First-principles data

Formula; Space group; Method; Remark; Energy of mixing from PbSe and MgSe in the Fm-3m structure [meV/atom]
PbMg3Se4; No. 221; r2SCAN; doubtful: it includes the strain energy of another functional's geometry; 123.1